In3AlP2As2 (Amm2), +1.5% uniaxial strain along [001] by PET-OMAD-S (machine-learned potential) (remark: without LO-TO splitting) -> ω_max(Γ) 361 cm⁻¹
Y2RhGe (Amm2), on the lattice of Y2AuGe by r²SCAN (remark: without LO-TO splitting) -> ω_max(Γ) 183 cm⁻¹
copper(I) tetracyanoborate (CuBC₄N₄) (P4̄3m, no. 215), -3% [001] uniaxial strain by r²SCAN (remark: without LO-TO splitting) -> ω_max(Γ) 2316 cm⁻¹
Ni₅Ta (P6̄2m, no. 189) by HSE06 (remark: without LO-TO splitting) -> ω_max(Γ) 293 cm⁻¹